ωB97X-D3(BJ) predicts that gaseous PdCp(allyl)⁺ (doublet, cation of: (allyl)(cyclopentadienyl)palladium) has a smallest palladium–carbon internuclear separation (central atom to ligand) of 2.139 angstrom, a max. central atom-ligand distance d(Pd-C) of 2.294 angstrom and a Cp-Pd-allyl angle of 168 degrees. ωB97X-D3(BJ) gives gaseous Pd(allyl)2⁺ (doublet, cation of: bis(allyl)palladium) a smallest palladium–carbon internuclear separation (central atom to ligand) of 2.179 angstrom, a max. central atom-ligand distance d(Pd-C) of 2.252 angstrom and an allyl-Pd-allyl angle of 160 degrees.